DFT results

We ran SCAN+rVV10 on TaNb in P21/m and found that its average volume per atom is 17.6 Å³/atom.
We ran DFT-r2SCAN on SrRuGa in P4/nmm and found that its electron-phonon resistivity at 300 K is 49.4 μΩ·cm.
When MgHf2Au3 in P4/mmm (at 5 GPa) is calculated with PET-OMat-S (machine-learned potential), the average volume per atom is 18.2 Å³/atom.
When TiAuSi2 in P4/mmm is calculated with HISS+SOC, the density of states within about 0.2 eV of the Fermi energy is 0.340 states/eV per atom and the average v_F is 6.009 10⁵ m/s.